At the DFT-HSE06 level, Cs₂NaIrO₆ in Fm3̄m shows a computed E_g of 1.5 eV.

At the PBEsol+DMFT level, TiAgAl₅ in P4/mmm shows a computed E_g of 0.0 eV.